- K2ZnGe2O6 in C222_1, No. 20: r2SCAN+rVV10 volume per atom 15.1 Å^3/atom
- Na12Co4(CO3)4(PO4)3(SeO4) in P1: r2SCAN+U volume per atom 11.7 Å^3/atom
- HfTi3O8 in P-1, No. 2: r²SCAN ε_elec from r2SCAN 6.22
- SrMg2P2 in P-3m1, No. 164: HSE06 calculated electronic band gap 2.11 eV
- K2CdSnO4 in C2, No. 5: G₀W₀@r2SCAN calculated Eg (G0W0) 3.89 eV
- CaCuSeF in P4/nmm, No. 129: r²SCAN formation energy per atom -2.22 eV per atom
- Sc3TiN4 in Cmmm, No. 65: r²SCAN elongation of the Wulff shape 1.04, flatness of the equilibrium crystal shape 1.003, Wulff-averaged surface energy 1.37 J/m^2, energy of formation for a particle 5 nanometres in size -1.984 eV per atom, sphericity of the Wulff shape 0.81
- La2Rh4Sb3(101) surface in Cmce, No. 64, slab: large: RPBE DFT (RPBE) adsorption energy for N* -0.27 eV, DFT (RPBE) adsorption energy for O* -1.67 eV, ΔE_N* − ΔE_O* (RPBE) 1.393 eV
- NaZnPO4 in P2_1/c, No. 14: HSE06 calculated Eg^dir 5.96 eV
- ZrIr2In7 in I4/mmm, No. 139: r²SCAN calculated density 9.77 g/cm³, decomposition energy ΔEd (compound minus competing phases) 29 meV/atom, cohesive energy 3.99 eV per atom, total density of states (TDOS) at EF 0.30 per eV per atom
- Hf2FeGe2 in C2/m, No. 12: r²SCAN (remark: with spin-orbit coupling) decomposition energy ΔEd (compound minus competing phases) 41 meV/atom
- Ni18MnO20 in I4/mmm, (101) surface: r2SCAN+U (remark: may be polar) surface energy 2.14 J/m^2
- HfCrSi(210) surface in Pnma, No. 62: PET-MAD, on structures that it relaxed and DFT didn't (remark: on (210), next to Cr and Hf) co-adsorption energy of neighbouring NH3 fragments from a machine-learning interatomic potential at its own optimised geometries -1.88 eV
- NaNd3MnTi3O12(001) surface in P1, No. 1: r²SCAN (remark: may be polar) surface energy 1.18 J/m^2
- Ta3Si(100) surface in P4_2/n, No. 86: GGA-PBEsol surface energy 3.00 J/m^2
- Ta18MoGe11 in C2, No. 5: r²SCAN formation energy per atom -0.26 eV per atom
- Sc6CoTe2 in P-62m, No. 189: r²SCAN highest magnetic moment on any atom 1.12 μB, saturation magnetization 0.00 T, abs(P(EF)) 0.00 %, energy of the lowest non-ferromagnetic order relative to the ferromagnetic state -16 meV per magnetic atom
- Ba2AgTe4(111) surface in P-4m2, No. 115: r²SCAN work function φ 4.60 eV
- half-Heusler MgCuSb: r2SCAN+rVV10 calculated electronic band gap 0.00 eV
- B20 PdGa, V_Pd⁰ center, in the palladium-rich limit: r²SCAN E_form 1.70 eV
- YZr2Sn(010) surface in Cmcm, No. 63: r²SCAN surface energy 0.80 J/m^2
- RuCuBe2 in P4/mmm, No. 123: r²SCAN formation energy per atom -0.30 eV per atom
- PrCoSi in P4/nmm, No. 129: r²SCAN formation energy per atom -0.63 eV per atom
- Sr3Pd2Cu in Pnma, No. 62: r²SCAN shear modulus G 17 GPa, Young's modulus 45 GPa
- Li2CoTi4O4(PO4)4 in P1, No. 1, V_O⁰ center, in the oxygen-rich limit: r2SCAN+U E_form 4.80 eV
- PdN6O14(20-1) surface in P2_1/c, No. 14: r2SCAN+rVV10 surface energy 0.17 J/m^2
- MgAg7Zn4(001) surface in Cmmm, No. 65: r²SCAN work function φ 4.20 eV
- LaNi5Ge3 in Cmcm, No. 63: GGA-PBEsol magnetization M 0.00 μ_B/atom
- Ca3MgZr4(AsO4)8 in I-42m, No. 121: B3LYP formation energy per atom -2.29 eV per atom
- Zr2Ni2Hg(110) surface in P4/mbm, No. 127: the study of adsorption in HSE06+D4 (starting from r2SCAN's structures) energy of adsorption of hydrogen from D4-corrected HSE06 -1.11 eV
- CaPbTe2 in R-3m, No. 166: an optimally tuned hybrid (PBE-based, with a spin-orbit correction) calculated energy difference ΔEg between the smallest direct and fundamental band gaps using the optimally tuned (OT) hybrid 0.00 eV
- Tl3VO4 in Imm2, No. 44: r2SCAN+rVV10 magnetization M 0.00 μ_B/atom